Simulation summary

[DFT-PBEsol] RbKRe4As4 (C2/m), (010) surface, 7.9 Å film (remark: doubtful: it includes the strain energy of another functional's geometry): surface energy = 1.42 J/m2